First-principles data

formula	space group	system	functional	remark	result
InGaZnO$_4$	P2/m, monoclinic	vacancy on the indium sublattice neighboring a silicon-for-gallium substitution (VIn–SiGa), Ga and Zn ordered in rows, charge -1, spin 1/2, on the In site with 6 O at a mean 2.19 Å, about C1 symmetry, nucleus: Ga with 5 O at 1.87 to 2.15 Å, 4.79 Å from the atom with the most spin	DFT-HSE06	-	N↑ − N↓ in the atom's Voronoi cell 0.000 electrons
low quartz (SiO$_2$)	-	aluminum-for-silicon substitution (AlSi), charge 0, spin 1/2, about C1 symmetry, nucleus: Si with 4 O at 1.60 to 1.62 Å, 3.56 Å from the atom with the most spin	DD-PBE0 on HSE06 geometries	HSE06, which gave the structure, may spread the hole too far	N↑ − N↓ in the atom's Voronoi cell 0.000 electrons
monoclinic HfO$_2$	-	hydrogen in an interstitial position neighboring an aluminum-for-hafnium substitution ($\mathrm{H_{i}}$–$\mathrm{Al_{Hf}}$), charge +1, spin 1/2, about C1 symmetry, nucleus: Hf with 7 O at 2.02 to 2.25 Å, 2.2 Å from the atom with the most spin	DFT-HSE06	a lower, rearranged state exists	N↑ − N↓ in the atom's Voronoi cell -0.007 electrons; d-orbital spin population in the atom's PAW sphere -0.007 electrons
diamond cubic Si	-	tantalum in an interstitial position ($\mathrm{Ta_{i}}$), charge +1, spin 1, about C3v symmetry, nucleus: Si with 4 Si at 2.35 to 2.36 Å, 4.52 Å from the atom with the most spin, mean of 3 alike	r2SCAN on HSE06 geometries	the ground state is unsure; sensitive to the k-mesh	N↑ − N↓ in the atom's Voronoi cell 0.003 electrons
4H-SiC	P63mc	P on Si's site next to a vacancy of Si, 4H polytype, charge -2, spin 1/2, on the hexagonal site of Si and the quasi-cubic site of Si, about C1 symmetry, nucleus: Si with 4 C at 1.83 to 1.91 Å, 1.83 Å from the atom with the most spin, the lower in isotropic coupling's size of 2 such	DD-PBE0 on HSE06 geometries	-	N↑ − N↓ in the atom's Voronoi cell 0.006 electrons
beta-Si$_3$N$_4$	P6$_3$/m, hexagonal	germanium-for-nitrogen substitution (GeN), charge 0, spin 1/2, on the N site with 3 Si at a mean 1.73 Å, about C3h symmetry, nucleus: Si with 4 N at 1.74 to 1.76 Å, 3.37 Å from the atom with the most spin, mean of 6 alike	DFT-HSE06	this charge is never the stable one	N↑ − N↓ in the atom's Voronoi cell 0.002 electrons; p-orbital spin population in the atom's PAW sphere -0.001 electrons